Compound  Space group  Case  Theory  Remark  Result
MoTa$_3$C$_4$  Pmmm  -  PET-MAD-S 1.6 (machine-learned potential)  -  lowest optical phonon frequency at Γ (imaginary shown as negative) -128.6 cm-1
AsSeCl  C2/m  at 3 GPa  rVV10  without LO-TO splitting  highest phonon wavenumber at q = 0 (without LO–TO splitting) 267 cm-1
germanium carbide  P$\bar{6}$m2  -  hybrid DFT (HSE06)  -  calculated band gap E$_g$ 0.00 eV
AuHf$_4$C$_2$P  P$\bar{6}$m2  -  DFT (PBEsol)  -  incompressibility 183 GPa
Mg3ZnSTe3  R3m  on the lattice of Cd3ZnSTe3  MACE-MPA-0 (machine-learned potential)  without LO-TO splitting  highest phonon wavenumber at q = 0 (without LO–TO splitting) 307 cm-1
NiFeHfSi$_2$  I$\bar{4}$m2  [001] axis strained uniaxially by -1.6%  PET-OMat-S (machine-learned potential)  without LO-TO splitting  highest phonon wavenumber at q = 0 (without LO–TO splitting) 522 cm-1
MoTi$_3$C$_3$N  Amm2  -  SevenNet-l3i5 (machine-learned potential)  -  volume per atom 10.1 A^3/atom
Fe$_2$YSiP  I4mm  -  hybrid DFT (HSE06)  -  volume per atom 13.9 A^3/atom